Task: estimate the DFT-r2SCAN result for the point defect Hg_{Al} in aluminum nitride (AlN) (M_tot = 1 μ_B at q = 0, M_tot = 0 μ_B at q = -1) (remark: this method missed its lab check).
Answer: transition level ε(-/0) measured from the VBM 0.84 eV and transition level ε(-/0) measured down from the CBM 4.07 eV

Task: estimate the PBEsol on r2SCAN geometries result for an In atom dissolved interstitially in amorphous SiBCN with 8% H content (lowest-energy site per supercell, averaged over supercells) (remark: not checked against measurements; the glass is a bond-switching model; the guest binds to a flaw of the glass in some cells; this method may prefer other sites; a charge between them is left out, as it didn't stay on the guest).
Answer: transition level ε(+/3+) measured from the VBM 0.14 eV

Q: What does r2SCAN with HSE06 band edges give for the point defect Cu_{i} in magnesium aluminum oxide spinel (remark: a lower state may be missing; less sure for a partly filled d or f shell; the host's gap may be too narrow)?
A: The transition level ε(+/2+) measured from the VBM is 2.38 eV and the transition level ε(+/2+) measured down from the CBM is 4.81 eV.

Q: What does r2SCAN+rVV10 give for O2-for-S substitution in a free-standing octahedral (1T) SnS2 monolayer (remark: such values missed their lab check)?
A: The transition level ε(0/2+) measured from the VBM is 0.11 eV, the transition level ε(0/2+) measured down from the CBM is 1.85 eV and the defect level ε(+2/0) with respect to the vacuum level is -7.01 eV.

Q: What does DFT-r2SCAN give for Mn on Y's site in cubic Y2O3 (Ia-3) (in its lowest form at each charge) (remark: not checked against measurements)?
A: The transition level ε(0/+) measured from the VBM is 1.80 eV, the shift per unit pressure of the (+1/0) defect level measured from the valence band edge, E_T − E_V is 43 meV/GPa and the pressure coefficient of the depth of the (+1/0) charge transition level below the conduction band edge is -16 meV/GPa.

Q: What does DFT-HSE06 give for Al substitutional at the Ga site of freestanding single-layer GaS (remark: such values missed their lab check)?
A: The transition level ε(-/0) measured from the VBM is 3.56 eV, the transition level ε(-/0) measured down from the CBM is -0.32 eV and the defect level ε(0/-1) with respect to the vacuum level is -3.22 eV.

Q: What does DD-r2SCAN give for the Va_{Ga}–Va_{N} center in gallium(III) nitride (GaN) (most stable geometry for each charge state) (remark: not checked against measurements)?
A: The transition level ε(-/0) measured from the VBM is 1.42 eV, the shift per unit pressure of the (0/-1) defect level measured from the valence band edge, E_T − E_V is -60 meV/GPa and the pressure coefficient of the depth of the (0/-1) charge transition level below the conduction band edge is 98 meV/GPa.

Q: What does DFT-r2SCAN give for N_O in amorphous In-Zn oxide (In:Zn = 1:1) (at the oxygen position bound to zinc at 1.97, 1.98 and 2.02 Å and to indium at 2.21 Å before defect formation) (remark: a learned potential made the glass; not checked against measurements, and a related check on crystals missed; one site in one model)?
A: The transition level ε(-/+) measured from the VBM is 0.39 eV.

Task: estimate the DFT-HSE06 result for P on Si's site in Si2N2O (Cmc21) (in its lowest form at each charge) (remark: not checked against measurements).
Answer: transition level ε(-/+) measured from the VBM 4.65 eV, shift per unit pressure of the (+1/-1) defect level measured from the valence band edge, E_T − E_V 45 meV/GPa and pressure coefficient of the depth of the (+1/-1) charge transition level below the conduction band edge 13 meV/GPa

Q: What does DFT-r2SCAN give for O interstitial in amorphous In-Ga-O (In:Ga = 2:1) (site forming a peroxide in charge state 0, one O bonded to Ga (2.07 Å) and two In (2.31 and 2.55 Å), the other to two In (2.14 and 2.19 Å)) (remark: a learned potential made the glass; not checked against measurements, and a related check on crystals missed; one site in one model)?
A: The transition level ε(2-/0) measured from the VBM is 0.90 eV.

Q: What does DFT-HSE06 give for the point defect Rh_{Si} in beta-silicon nitride (remark: less sure for a partly filled d or f shell; the host's gap may be too narrow)?
A: The transition level ε(0/+) measured from the VBM is 1.12 eV, the transition level ε(0/+) measured down from the CBM is 4.65 eV, the transition level ε(-/0) measured from the VBM is 2.13 eV, the transition level ε(-/0) measured down from the CBM is 3.63 eV, the transition level ε(2-/-) measured from the VBM is 3.31 eV and the transition level ε(2-/-) measured down from the CBM is 2.45 eV.

Q: What does DD-RSH-CAM give for the point defect Gd_{Mo} in 2H-molybdenum disulphide (remark: not converged with the cell's size; the carriers may be the host's own; this method missed its lab check; 4f levels left out)?
A: The transition level ε(-/0) measured from the VBM is 0.10 eV, the transition level ε(-/0) measured down from the CBM is 1.37 eV, the transition level ε(2-/-) measured from the VBM is 0.85 eV and the transition level ε(2-/-) measured down from the CBM is 0.61 eV.